DFT results

## trigonal HfOTe in P3m1, N_O center, 11.1% N-doped
r²SCAN+rVV10 results
density of states within about 0.4 eV of the Fermi energy: 0.116 states/eV per atom